Calculated properties

RuPtAgAl₃ (space group Amm2) (lattice parameters set to RuPtCuAl₃ values) was studied in DFT-r2SCAN, where its mean distance to the closest neighbouring atom equals 2.505 Å and its mean Ag-site bond distance (CN = 12) equals 2.711 Å.
ZrAu₂Al (space group P6₃/mmc) was studied in r2SCAN+SOC, where its density of states within about 0.2 eV of the Fermi energy equals 0.508 states/eV per atom.
HfNiSi (space group I4/mmm) was studied in DFT-PBEsol, where its B_0 equals 179 GPa.
Within MACE-MPA-0 (machine-learned potential), MgLaGa₂ (space group P4/mmm) is found to have an enthalpy of formation of -0.41 eV per atom.
Within HISS, SrBi₂Se₆ (space group P3̄1m) is found to have a calculated bandgap energy of 0.00 eV.
Sc₂AsPO₆ (space group R3m) was studied in MS1, where its orientationally averaged effective hole mass (harmonic average) equals 5.152 m_e and its mixing energy relative to ScAsO₃ and ScPO₃ in the R3m structure equals 4.887 meV/atom.
NbIr₂Al (space group Fm3̄m) was studied in DFT-HSE06 (remark: without LO-TO splitting), where its highest optical phonon frequency at Γ equals 275 cm⁻¹.
MoSi2-type Zr₂Pd (space group I4/mmm) was studied in EAM (force field) (remark: without LO-TO splitting), where its highest optical phonon frequency at Γ equals 182 cm⁻¹.
Within r2SCAN+D3(BJ)-ATM+SOC, ScAg₃As₂O₈ (space group C2/m) (+1% [010] uniaxial strain) is found to have a volume per atom of 13.3 Å³ per atom.
Ir₂Al₃ (space group I4/mmm) was studied in DFT-r2SCAN, where its min. optical phonon freq. at Γ (imag. as negative) equals 114.0 cm⁻¹.
Within DFT-r2SCAN, Al₃P₂Bi (space group P4̄m2) is found to have a D_calc of 4.076 g/cm3, a mean distance to the closest neighbouring atom of 2.478 Å, an a-axis lattice constant of 4.076 Å, a c lattice constant of 17.26 Å and a mean Bi-site bond distance (CN = 4) of 2.666 Å.
Within EV93, ZnTe (space group P6₄22) (-2.4% [11̄00] uniaxial strain) is found to have a calculated bandgap energy of 0.99 eV. Experimentally, unstrained ZnTe (phase not stated) has a band gap of 2.26 eV (300 K, direct; zincblende and wurtzite not distinguished).